Computed values

Within DFT-r2SCAN, Hf5TiN6 [C2/m] is found to have an elastic constant (C46) of 49.2 GPa.
Rb4P21I [Cmcm, #63] was studied in r2SCAN+rVV10, where its elastic constant (C44) equals 4.8 GPa, its elastic constant (C55) equals 13.9 GPa and its elastic constant (C66) equals 9.7 GPa.
Sc3RuPd2Ga3 [P-62m] was studied in DFT-r2SCAN, where its elastic constant (C11) equals 206 GPa, its elastic constant (C12) equals 110 GPa, its elastic constant (C13) equals 94.6 GPa, its elastic constant (C33) equals 143 GPa and its elastic constant (C44) equals 45.2 GPa.
Y3CuIn5 [P-62m] was studied in DFT-r2SCAN, where its elastic constant (C11) equals 104 GPa, its elastic constant (C12) equals 60.2 GPa, its elastic constant (C13) equals 46.2 GPa, its elastic constant (C33) equals 112 GPa and its elastic constant (C44) equals 55.0 GPa.
Sc5HfN5 [C2/m, #12] was studied in DFT-r2SCAN, where its elastic constant (C44) equals 147 GPa, its elastic constant (C55) equals 138 GPa, its elastic constant (C66) equals 148 GPa, its elastic constant (C15) equals 3.3 GPa, its elastic constant (C25) equals 0.2 GPa and its elastic constant (C35) equals -2.7 GPa.
Within r2SCAN+rVV10, C9H16O5Si2 [C2/c, #15] is found to have an elastic constant (C11) of 24.4 GPa, an elastic constant (C12) of 4.9 GPa, an elastic constant (C13) of 7.8 GPa, an elastic constant (C22) of 31.5 GPa, an elastic constant (C23) of -0.1 GPa and an elastic constant (C33) of 30.1 GPa.
V4CrGa4 [I4/mmm, #139] was studied in DFT-r2SCAN, where its elastic constant (C11) equals 199 GPa, its elastic constant (C12) equals 83.1 GPa, its elastic constant (C13) equals 115 GPa, its elastic constant (C33) equals 185 GPa, its elastic constant (C44) equals 91.6 GPa and its elastic constant (C66) equals 99.8 GPa.
Within DFT-r2SCAN, Sc2CoAl8 [P4/mmm, #123] is found to have an elastic constant (C11) of 212 GPa, an elastic constant (C12) of 46.3 GPa, an elastic constant (C13) of 49.9 GPa, an elastic constant (C33) of 208 GPa, an elastic constant (C44) of 81.7 GPa and an elastic constant (C66) of 74.4 GPa.
Within DFT-r2SCAN, Pd7GeSb2 [I4/mmm, #139] is found to have an elastic constant (C11) of 177 GPa, an elastic constant (C12) of 128 GPa, an elastic constant (C13) of 127 GPa, an elastic constant (C33) of 199 GPa, an elastic constant (C44) of 69.9 GPa and an elastic constant (C66) of 68.4 GPa.
Within DFT-r2SCAN, CaSn5 [P6/mmm] is found to have an elastic constant (C11) of 67.9 GPa, an elastic constant (C12) of 61.6 GPa, an elastic constant (C13) of 20.0 GPa, an elastic constant (C33) of 95.8 GPa and an elastic constant (C44) of 13.3 GPa.
C8H6FNO [P21, #4] was studied in r2SCAN+rVV10, where its elastic constant (C44) equals 5.3 GPa, its elastic constant (C55) equals 5.1 GPa, its elastic constant (C66) equals 6.5 GPa, its elastic constant (C15) equals -2.3 GPa, its elastic constant (C25) equals -2.3 GPa and its elastic constant (C35) equals -5.2 GPa.
stannous sulfate (SnSO4) [P-1, #2] was studied in r2SCAN+rVV10, where its elastic constant (C44) equals 13.9 GPa, its elastic constant (C55) equals 15.1 GPa, its elastic constant (C66) equals 29.8 GPa, its elastic constant (C14) equals 4.7 GPa, its elastic constant (C15) equals -6.0 GPa and its elastic constant (C16) equals 0.6 GPa.